Simulation summary

We ran r²SCAN on Cr5Cs6S8 (Cm) and found that its volume per atom is 30.9 Å³ per atom.
When Bi5Mn2Ba2K (Cmcm) is calculated with r²SCAN, the maximum atomic magnetic moment μ_max is 4.35 Bohr magnetons, the magnetic polarization J is 0.00 T, the magnitude of the spin polarisation of the Fermi-level density of states is 0.0 % and the ferromagnetic stabilization energy relative to the lowest competing magnetic order is -239 meV per magnetic atom.
When Cu2CsSb (Fd-3m) is calculated with HSEsol, the net magnetic moment μ is 0.00 Bohr magnetons per atom.
When ZnSm2Sb4 (P-4m2) is calculated with r²SCAN (remark: 4f levels left out), the calculated E_gap is 0.00 eV.
When Li2ZnB2O5 (P1) is calculated with HSE, the calculated E_gap is 5.54 eV.
We ran r²SCAN on Cd3Rb10O8 (Cm) and found that its volume per atom is 22.2 Å³ per atom.
When V3BaS6I2 (P321) is calculated with r²SCAN, from the elastic constants, the compressional wave speed in the polycrystal is 2.98 km/s, the shear-wave speed in the polycrystal is 1.66 km/s and the θ_D from the elastic constants C_ij is 92 K.
When Ir3Cr (Pm-3m) is calculated with GGA-PBE, the incompressibility is 311 GPa.
We ran r²SCAN on ZrLi5N3 (Imm2) and found that its ρ is 2.97 g cm⁻³ and its cohesive energy (E_coh) is 4.03 eV/atom.
When ZrSr2GeO6 (P4/mbm) is calculated with r²SCAN, the volume per atom is 12.5 Å³ per atom.
When VOBr2 (Ama2) is calculated with r²SCAN+U+rVV10, the ρ is 4.41 g cm⁻³ and the formation energy ΔE_cp relative to the most competing phases is -21 meV atom⁻¹.
We ran r²SCAN+U on Mn3RhO6 (P1) and found that its ρ is 5.79 g cm⁻³ and its density of states at the Fermi energy is 0.093 per eV per atom.
When Cs3AuSn2Sb2 (Cmm2) is calculated with HSE, the calculated direct band gap is 1.67 eV.
When TcNiO3 (P-31c) is calculated with r²SCAN+U, the E_f is -1.48 eV/atom.
We ran r²SCAN+rVV10 on Y2Ca2S5 (Cmc21) and found that its ρ is 3.25 g cm⁻³ and its cohesive energy (E_coh) is 5.58 eV/atom.
We ran GGA-PBE on Lu3O6B (Cmc21) and found that its net magnetic moment μ is 0.00 Bohr magnetons per atom.